Simulation summary

[DFT-r2SCAN] Mo Σ7 (321)[-111] symmetric tilt GB (bcc) containing Ca, solute swapped for a Mo atom 3.6 Å from the plane of the boundary, one per 0.93 nm² of boundary area (remark: this method missed its lab check): segregation energy from a substitutional site in bulk Mo (negative if bound) = -0.22 eV